PET-OMat-S (machine-learned potential) gives the (110) surface of Y4RuPt3 in P4/mmm (9.7 Å film) a surface energy γ of 1.08 J/m2.

HSE06 gives the (100) surface plane of Zn5S2SeTe2 in I-4m2, tetragonal (thickness t = 4.0 Å) an E_vac − E_CBM of 3.02 eV.

r²SCAN gives the neutral Ga vacancy (site 3 of 3) in InGa6P7 in Imm2, orthorhombic (28-atom supercell, referenced to the pure elements) a formation enthalpy of 4.76 eV.

PBEsol predicts that the (100) surface of Hf4AlP in I422 (16.3 Å film) has a near-Fermi-level density of states (DOS, window half-width ≈ 0.2 eV) of 0.544 states/eV per atom.